LaRhSi2 in Cmcm, #63 by r²SCAN -> imaginary part of the dielectric constant due to interband transitions at 0.5 eV 47, imaginary part of the dielectric constant due to interband transitions at 0.75 eV 29, imaginary part of the dielectric constant due to interband transitions at 1 eV 22, imaginary part of the dielectric constant due to interband transitions at 1.25 eV 15, imaginary part of the dielectric constant due to interband transitions at 1.5 eV 13, imaginary part of the dielectric constant due to interband transitions at 2 eV 15
Zr5CuBi3 in P6_3/mcm, #193 by r²SCAN -> imaginary part of the dielectric constant due to interband transitions at 3 eV 14, imaginary part of the dielectric constant due to interband transitions at 5 eV 13
SrCa12Zn6 in Im-3, #204 by r²SCAN -> imaginary part of the dielectric constant due to interband transitions at 3 eV 1.9, imaginary part of the dielectric constant due to interband transitions at 5 eV 3.4
AgMgSnSe4 in Imma, #74 by r2SCAN+rVV10 -> imaginary part of the dielectric constant due to interband transitions at 0.5 eV 18, imaginary part of the dielectric constant due to interband transitions at 0.75 eV 13, imaginary part of the dielectric constant due to interband transitions at 1 eV 9.6, imaginary part of the dielectric constant due to interband transitions at 1.25 eV 7.5, imaginary part of the dielectric constant due to interband transitions at 1.5 eV 6.0, imaginary part of the dielectric constant due to interband transitions at 2 eV 3.3
NdIr3 in R-3m by r²SCAN -> imaginary part of the dielectric constant due to interband transitions at 0.5 eV 103, imaginary part of the dielectric constant due to interband transitions at 0.75 eV 64, imaginary part of the dielectric constant due to interband transitions at 1 eV 52, imaginary part of the dielectric constant due to interband transitions at 1.25 eV 48, imaginary part of the dielectric constant due to interband transitions at 1.5 eV 45, imaginary part of the dielectric constant due to interband transitions at 2 eV 29
SrPdZn2Ga in Imm2, #44 by r²SCAN -> imaginary part of the dielectric constant due to interband transitions at 3 eV 5.8, imaginary part of the dielectric constant due to interband transitions at 5 eV 5.4
Ce2Mo2C3 in C2/m, #12 by r²SCAN -> imaginary part of the dielectric constant due to interband transitions at 0.5 eV 57, imaginary part of the dielectric constant due to interband transitions at 0.75 eV 45, imaginary part of the dielectric constant due to interband transitions at 1 eV 35, imaginary part of the dielectric constant due to interband transitions at 1.25 eV 28, imaginary part of the dielectric constant due to interband transitions at 1.5 eV 24, imaginary part of the dielectric constant due to interband transitions at 2 eV 16
SrPdAgZn in R3m, #160 by r²SCAN -> imaginary part of the dielectric constant due to interband transitions at 0.5 eV 102, imaginary part of the dielectric constant due to interband transitions at 0.75 eV 52, imaginary part of the dielectric constant due to interband transitions at 1 eV 20, imaginary part of the dielectric constant due to interband transitions at 1.25 eV 9.5, imaginary part of the dielectric constant due to interband transitions at 1.5 eV 5.9, imaginary part of the dielectric constant due to interband transitions at 2 eV 3.9
Mg2Cu3P in P6_3/mmc, #194 by r²SCAN -> imaginary part of the dielectric constant due to interband transitions at 3 eV 19, imaginary part of the dielectric constant due to interband transitions at 5 eV 6.5
Ba2Mg3InGe4 in P-4m2 by r²SCAN -> imaginary part of the dielectric constant due to interband transitions at 0.5 eV 6.9, imaginary part of the dielectric constant due to interband transitions at 0.75 eV 8.3, imaginary part of the dielectric constant due to interband transitions at 1 eV 7.5, imaginary part of the dielectric constant due to interband transitions at 1.25 eV 8.4, imaginary part of the dielectric constant due to interband transitions at 1.5 eV 8.3, imaginary part of the dielectric constant due to interband transitions at 2 eV 16
NbVSe4 in P-6m2, #187 by r2SCAN+rVV10 -> imaginary part of the dielectric constant due to interband transitions at 3 eV 11, imaginary part of the dielectric constant due to interband transitions at 5 eV 10
mercury polonide in Fm-3m, #225 by r2SCAN+rVV10 -> imaginary part of the dielectric constant due to interband transitions at 3 eV 8.5, imaginary part of the dielectric constant due to interband transitions at 5 eV 3.0
Pd5GaTe in P4/mmm by r²SCAN -> imaginary part of the dielectric constant due to interband transitions at 0.5 eV 64, imaginary part of the dielectric constant due to interband transitions at 0.75 eV 44, imaginary part of the dielectric constant due to interband transitions at 1 eV 40, imaginary part of the dielectric constant due to interband transitions at 1.25 eV 38, imaginary part of the dielectric constant due to interband transitions at 1.5 eV 42, imaginary part of the dielectric constant due to interband transitions at 2 eV 24
La3RuIn3Ge2 in P-62m, #189 by r²SCAN -> imaginary part of the dielectric constant due to interband transitions at 0.5 eV 16, imaginary part of the dielectric constant due to interband transitions at 0.75 eV 14, imaginary part of the dielectric constant due to interband transitions at 1 eV 16, imaginary part of the dielectric constant due to interband transitions at 1.25 eV 23, imaginary part of the dielectric constant due to interband transitions at 1.5 eV 20, imaginary part of the dielectric constant due to interband transitions at 2 eV 22
Ti3Zn in I4/mmm, #139 by r²SCAN -> imaginary part of the dielectric constant due to interband transitions at 3 eV 19, imaginary part of the dielectric constant due to interband transitions at 5 eV 6.2
Sr2GaSi2 in C2/m, #12 by r²SCAN -> imaginary part of the dielectric constant due to interband transitions at 0.5 eV 36, imaginary part of the dielectric constant due to interband transitions at 0.75 eV 27, imaginary part of the dielectric constant due to interband transitions at 1 eV 17, imaginary part of the dielectric constant due to interband transitions at 1.25 eV 11, imaginary part of the dielectric constant due to interband transitions at 1.5 eV 9.5, imaginary part of the dielectric constant due to interband transitions at 2 eV 12
La2NiPd4Ga3 in P-4m2, #115 by r²SCAN -> imaginary part of the dielectric constant due to interband transitions at 3 eV 8.6, imaginary part of the dielectric constant due to interband transitions at 5 eV 6.2
Ni5PdS8 in F-43m, #216 by r²SCAN -> imaginary part of the dielectric constant due to interband transitions at 0.5 eV 46, imaginary part of the dielectric constant due to interband transitions at 0.75 eV 34, imaginary part of the dielectric constant due to interband transitions at 1 eV 36, imaginary part of the dielectric constant due to interband transitions at 1.25 eV 32, imaginary part of the dielectric constant due to interband transitions at 1.5 eV 28, imaginary part of the dielectric constant due to interband transitions at 2 eV 16
Ba2Pd6BiAs in R-3m by r²SCAN -> imaginary part of the dielectric constant due to interband transitions at 0.5 eV 50, imaginary part of the dielectric constant due to interband transitions at 0.75 eV 27, imaginary part of the dielectric constant due to interband transitions at 1 eV 13, imaginary part of the dielectric constant due to interband transitions at 1.25 eV 12, imaginary part of the dielectric constant due to interband transitions at 1.5 eV 16, imaginary part of the dielectric constant due to interband transitions at 2 eV 17
Sc3AgZn8 in P3m1, #156 by r²SCAN -> imaginary part of the dielectric constant due to interband transitions at 3 eV 12, imaginary part of the dielectric constant due to interband transitions at 5 eV 12
La2Mg3Pd2Al in Cm, #8 by r²SCAN -> imaginary part of the dielectric constant due to interband transitions at 3 eV 8.9, imaginary part of the dielectric constant due to interband transitions at 5 eV 6.7
MgAuZnGa in R3m by r²SCAN -> imaginary part of the dielectric constant due to interband transitions at 3 eV 14, imaginary part of the dielectric constant due to interband transitions at 5 eV 3.5
La2Ru2In in Immm, #71 by r²SCAN -> imaginary part of the dielectric constant due to interband transitions at 0.5 eV 45, imaginary part of the dielectric constant due to interband transitions at 0.75 eV 38, imaginary part of the dielectric constant due to interband transitions at 1 eV 35, imaginary part of the dielectric constant due to interband transitions at 1.25 eV 32, imaginary part of the dielectric constant due to interband transitions at 1.5 eV 26, imaginary part of the dielectric constant due to interband transitions at 2 eV 21
CaPdAlSi2 in I-4m2 by r²SCAN -> imaginary part of the dielectric constant due to interband transitions at 0.5 eV 7.1, imaginary part of the dielectric constant due to interband transitions at 0.75 eV 8.7, imaginary part of the dielectric constant due to interband transitions at 1 eV 11, imaginary part of the dielectric constant due to interband transitions at 1.25 eV 16, imaginary part of the dielectric constant due to interband transitions at 1.5 eV 14, imaginary part of the dielectric constant due to interband transitions at 2 eV 16
Ru4CuGa5 in P4/mmm, #123 by r²SCAN -> imaginary part of the dielectric constant due to interband transitions at 3 eV 13, imaginary part of the dielectric constant due to interband transitions at 5 eV 8.2
Ti6AlSn in P-6m2, #187 by r²SCAN -> imaginary part of the dielectric constant due to interband transitions at 3 eV 14, imaginary part of the dielectric constant due to interband transitions at 5 eV 7.6
CaPd2Bi in Fm-3m by r²SCAN -> imaginary part of the dielectric constant due to interband transitions at 3 eV 8.4, imaginary part of the dielectric constant due to interband transitions at 5 eV 7.8
Ti2Ta2NbC5 in R3m, #160 by r²SCAN -> imaginary part of the dielectric constant due to interband transitions at 3 eV 12, imaginary part of the dielectric constant due to interband transitions at 5 eV 11
Ca2Au3Bi in Pmm2 by r²SCAN -> imaginary part of the dielectric constant due to interband transitions at 3 eV 12, imaginary part of the dielectric constant due to interband transitions at 5 eV 5.5
Sc3Ir in Cmcm, #63 by r²SCAN -> imaginary part of the dielectric constant due to interband transitions at 3 eV 9.8, imaginary part of the dielectric constant due to interband transitions at 5 eV 7.1
Y3BiP2 in P-3m1 by r2SCAN+rVV10 -> imaginary part of the dielectric constant due to interband transitions at 3 eV 9.6, imaginary part of the dielectric constant due to interband transitions at 5 eV 9.7
MgPd6Te in P4/mmm, #123 by r²SCAN -> imaginary part of the dielectric constant due to interband transitions at 3 eV 12, imaginary part of the dielectric constant due to interband transitions at 5 eV 6.1